Formula & Symmetry & Theory & Result \\
\hline
YSeS & P2$_{1}$/c, monoclinic & DFT-r2SCAN & elastic constant (C11) 171 GPa; elastic constant (C12) 52.6 GPa; elastic constant (C13) 47.6 GPa; elastic constant (C22) 121 GPa; elastic constant (C23) 49.2 GPa; elastic constant (C33) 118 GPa \\
NaMnScF$_{6}$ (sodium manganese scandium fluoride) & P4$_{2}$nm, tetragonal & r2SCAN+U & mean spins with what they induce (Mn) 5 μB \\
La-Ag-Au compound La$_{6}$AgAu & I4/mmm, tetragonal & DFT-r2SCAN & elastic constant (C11) 59.2 GPa; elastic constant (C12) 28.8 GPa; elastic constant (C13) 28.9 GPa; elastic constant (C33) 52.5 GPa; elastic constant (C44) 26.6 GPa; elastic constant (C66) 24.1 GPa \\
Mg-Ga compound Mg$_{17}$Ga$_{12}$ & I-43m, cubic & DFT-r2SCAN & bulk modulus 51 GPa \\
CuGa$_{2}$O$_{4}$ (copper(II) gallate) & I4$_{1}$/amd, tetragonal & DFT-r2SCAN & electron density of states mass 4.4 m_e; effective density of conduction states at 300 K 2.3e+20 per cm³; distance to the next conduction band of its spin 0.00 eV; hole mass 2.3 m_e; hole density of states mass 8.7 m_e; effective density of valence states at 300 K 6.5e+20 per cm³ \\
ScTiP$_{2}$ (scandium titanium phosphide) & R-3m, rhombohedral & DFT-r2SCAN & formation energy -1.5 eV per atom \\
Zn$_{3}$Ni$_{2}$Mn$_{4}$O$_{12}$ (zinc nickel manganese oxide) & C2/c, monoclinic & r2SCAN+U & field gradient Vzz (Ni) 3.07 ×10²¹ V/m²; field gradient's asymmetry (Ni) 0.50; quadrupole coupling size (Ni) 12.0 MHz; highest NQR line (Ni) 6.25 MHz \\
Sr-Ir-Ga compound Sr$_{4}$IrGa$_{3}$ & Pmm2, orthorhombic & DFT-r2SCAN & mean Bader charge (Sr) 1.28 e; mean Bader charge (Ir) -1.93 e; mean Bader charge (Ga) -1.06 e \\
Ca3Pd2In3 & P-62m & DFT-r2SCAN & width of hyperbolic range 0.00 eV; mean interband ε2 from 800 to 2500 nm 45 \\
C10H11Cl4GaN2 & Cmc21 & r2SCAN+rVV10 & hole mass (along a) 1.8 m_e; hole mass (along b) 2.0 m_e; hole mass (along c) 14 m_e \\
K2MoF6 & P-3m1 & r2SCAN+U shifted to the HSE06 gap & refractive index at long wavelengths 1.55; electronic permittivity 2.41; refractive index at 589 nm 1.57; birefringence at long wavelengths 0.025; birefringence at 589 nm 0.033; onset of direct absorption at 1 per μm 5.37 eV \\
Cs$_{5}$RbF$_{6}$ (cesium rubidium fluoride) & C2/m, monoclinic & DFT-HSE06 & calculated band gap 7.3 eV \\
La2TiPt3Ge4 & P-4m2 & DFT-r2SCAN & electrons per atom (filled shells, La 5d) 2.1; band centre from the Fermi level (filled shells, La 5d) -2.72 eV; electrons per atom (filled shells, La 4f) 0.2; band centre from the Fermi level (filled shells, La 4f) -1.77 eV; electrons per atom (filled shells, Ti 3d) 2.8; band centre from the Fermi level (filled shells, Ti 3d) -1.49 eV \\
Cs$_{2}$CoTiS$_{4}$ (cesium cobalt titanium sulfide) & Fddd, orthorhombic & r2SCAN+rVV10 & band centre from the valence band top (filled shells, S 3p) -1.92 eV \\
Ag$_{3}$NiF$_{7}$ (silver nickel fluoride) & C2/m, monoclinic & r2SCAN+U & mean Bader basin volume (Ag) 16.3 Å³; mean Bader basin volume (Ni) 8.4 Å³; mean Bader basin volume (F) 12.9 Å³ \\
Ba$_{3}$Ge$_{4}$Si$_{2}$ & C2/m, monoclinic & DFT-r2SCAN & elastic constant (C44) 25.4 GPa; elastic constant (C55) 29.0 GPa; elastic constant (C66) 34.5 GPa; elastic constant (C15) 1.2 GPa; elastic constant (C25) -4.2 GPa; elastic constant (C35) -6.3 GPa \\